Calculated properties

When Ti2PbSrO6 (Imm2) is calculated with PBE (remark: doubtful: it includes the strain energy of another functional's geometry), the enthalpy of formation is -2.7 eV per atom. When β-Zr2N2S is calculated with PBE (remark: doubtful), the enthalpy of formation is -1.7 eV per atom. We ran PET-OMAD-S (machine-learned potential) on wurtzite LiCl and found that its enthalpy of formation is -1.9 eV per atom. In the lab, LiCl (Fm-3m) shows a formation enthalpy of -408.6 kJ/mol (298 K). When VTe4 (C2/c) is calculated with rev-vdW-DF2, the enthalpy of formation is -0.1 eV per atom. We ran rSCAN on CoCdLiF6 (P-31c) (spins ferromagnetic) (remark: doubtful: it includes the strain energy of another functional's geometry) and found that its enthalpy of formation is -2.5 eV per atom. We ran PET-OMat-S (machine-learned potential) on Hf3Mn3YGe6 (P6mm) and found that its enthalpy of formation is -0.3 eV per atom. When ordered CaTe0.5Se0.5 (P4mm) (P4mm order with 33% unlike pairs) is calculated with PBEsol, the enthalpy of formation is -1.8 eV per atom. When Ba3SrRu2O9 (P-3m1) is calculated with PBEsol, the enthalpy of formation is -2.2 eV per atom. We ran SevenNet-l3i5 (machine-learned potential) on Zr6CB5 (C2/m) and found that its enthalpy of formation is -0.5 eV per atom. When Mn4LuSi2 (P42/mnm) is calculated with PBE, the enthalpy of formation is -0.4 eV per atom. When CoPtMo2 (P3m1) is calculated with r2SCAN, the enthalpy of formation is 0.1 eV per atom. When Al2TiLaO6 (I-42m) is calculated with MACE-MPA-0+D3(BJ) (machine-learned potential), the enthalpy of formation is -3.2 eV per atom. When NbSi2 (Fm-3m) is calculated with PBE+rVV10L, the enthalpy of formation is 0.4 eV per atom. Measurements on NbSi2 (P6222) find a formation enthalpy of -32.1 kcal/mol (298 K). We ran PBEsol on Zr2HfO6 (I4/mmm) (remark: doubtful: it includes the strain energy of another functional's geometry) and found that its enthalpy of formation is -3.5 eV per atom. We ran PBE on ZrMoCS (P3m1) (P3m1 order with 50% unlike pairs) (remark: doubtful: it includes the strain energy of another functional's geometry) and found that its enthalpy of formation is -0.8 eV per atom. When ordered Ga0.625Al0.375Se (P3m1) is calculated with PBE+D3(BJ), the enthalpy of formation is -0.6 eV per atom.